Simulation summary

RPBE//r2SCAN+rVV10 predicts that the reaction O-H* + ZrBr4 → O-ZrBr3* + HBr (first ligand exchange) on α-cristobalite SiO<sub>2</sub>(101) surface with 4.9 single silanol groups/nm² (cell area 1.63 nm²) (remark: r2SCAN+rVV10 missed its lab check on barriers) has a barrier height ΔE‡ referenced to the adsorbed reactant state of 0.55 eV, an E<sub>TS</sub> relative to the separated reactants of 0.90 eV, a reverse reaction barrier, measured from an intermediate of 0.60 eV and an overall E<sub>a</sub> (max. rise from any state to a later state, incl. desorption) of 0.90 eV.